Computed values

pristine p(2×2)-reconstructed Si0.5Ge0.5(100) slab with tilted dimers after Br adsorption at 9.8 per nm², removal of one surface atom as SiBr3(g), surface area of 1.23 nm² per cell by HSE06//r²SCAN+rVV10 (remark: not checked against measurements; a rebuilt layer, which a real surface needn't reach; an upper bound; one random arrangement of the alloy) -> removal energy (at the easiest site found, with any ligands taken from the surface) 2.11 eV
rearranged form of bare C54-TiSi2(001), after adsorbing 7.7 F per nm², removal of one surface atom as SiF4(g), 1.57 nm² cell by r²SCAN+rVV10 (remark: not checked against measurements; a rebuilt layer, which a real surface needn't reach; an upper bound) -> removal energy (at the easiest site found, with any ligands taken from the surface) 0.84 eV
rearranged form of fluorinated α-Al2O3(1-102), with terminal F and bridging F, after replacing 0.8 O per nm² by 2 F each, removal of one surface atom as AlF3(g), surface area of 1.22 nm² per cell by rev-vdW-DF2//r²SCAN+rVV10 (remark: not checked against measurements; a rebuilt layer, which a real surface needn't reach; an upper bound) -> removal energy (at the easiest site found, with any ligands taken from the surface) 2.82 eV
Ge(100)-(2×1), with one H on each dimer atom, after adsorbing 1.6 O per nm², removal of one surface atom as GeH(g), 1.28 nm² cell by RPBE//r²SCAN+rVV10 (remark: not checked against measurements; a rebuilt layer, which a real surface needn't reach; an upper bound) -> removal energy (at the easiest site found, with any ligands taken from the surface) 4.14 eV
initially bare Pd(111), after adsorbing 3.8 F per nm², removal of one surface atom as PdF2(g), 0.79 nm² cell by r²SCAN+rVV10 (remark: not checked against measurements; an upper bound; its electronic state is in doubt; r2SCAN+rVV10's magnetism here may be an artefact) -> removal energy (at the easiest site found, with any ligands taken from the surface) 4.86 eV
initially bare Au(111), after adsorbing 4.6 Cl per nm², removal of one surface atom as Au(g), 0.87 nm² cell by RPBE//r²SCAN+rVV10 (remark: not checked against measurements; an upper bound) -> removal energy (at the easiest site found, with any ligands taken from the surface) 2.26 eV
monolayer MoS2 + 8.6 Cl/nm² adsorbed, removal of one surface atom as SCl(g), surface area of 1.40 nm² per cell by RPBE//r²SCAN+rVV10 (remark: not checked against measurements; a rebuilt layer, which a real surface needn't reach; an upper bound) -> removal energy (at the easiest site found, with any ligands taken from the surface) 2.09 eV
O/4H-SiC(11-20) at 29.8 O per nm², starting from the bare surface, removal of one surface atom as Si(g), surface area of 1.07 nm² per cell by rev-vdW-DF2//r²SCAN+rVV10 (remark: not checked against measurements; a rebuilt layer, which a real surface needn't reach; an upper bound) -> removal energy (at the easiest site found, with any ligands taken from the surface) 11.54 eV
initially bare Al(100), after adsorbing 3.1 N per nm², removal of one surface atom as Al(g), 1.27 nm² cell by r²SCAN+rVV10 (remark: not checked against measurements; a rebuilt layer, which a real surface needn't reach; an upper bound) -> removal energy (at the easiest site found, with any ligands taken from the surface) 4.38 eV
GaN(0001) with 75% of the surface Ga atoms terminated by NH2 and 25% by NH3, after adsorption of 7.6 HF/nm², removal of one surface atom as NH3(g), surface area of 1.05 nm² per cell by HSE06//r²SCAN+rVV10 (remark: not checked against measurements; an upper bound; the polar slab has an unscreened field) -> removal energy (at the easiest site found, with any ligands taken from the surface) 0.23 eV
initially bare Si-Co-Si-trilayer-terminated CoSi2(111) after adsorption of 12.8 S per nm², removal of one surface atom as SiS(g), surface area of 1.10 nm² per cell by rev-vdW-DF2//r²SCAN+rVV10 (remark: not checked against measurements; a rebuilt layer, which a real surface needn't reach; an upper bound) -> removal energy (at the easiest site found, with any ligands taken from the surface) 2.65 eV
F-terminated Si(111) (one F per top Si atom) with 6.9 F per nm² additionally adsorbed, removal of one surface atom as SiF4(g), surface area of 1.15 nm² per cell by RPBE//r²SCAN+rVV10 (remark: not checked against measurements; a rebuilt layer, which a real surface needn't reach; an upper bound) -> removal energy (at the easiest site found, with any ligands taken from the surface) -0.47 eV